With r²SCAN with spin–orbit coupling + Boltzmann transport with a constant mean free path, we obtain for orthorhombic ZrGe2 [Cmcm] (r2SCAN structure, axes c < a < b) (remark: not checked against measurements) a transverse ordinary magnetoresistance Δρ/ρ0 (three-axis mean, B × mean free path = 100 T·nm) of 3.0 %, a transverse ordinary magnetoresistance Δρ/ρ0 (three-axis mean, B × mean free path = 1000 T·nm) of 73 %, an orbital LMR at B × MFP = 100 T nm (mean of three axes) of 1.6 % and an orbital LMR at B × MFP = 1000 T nm (mean of three axes) of 37 %.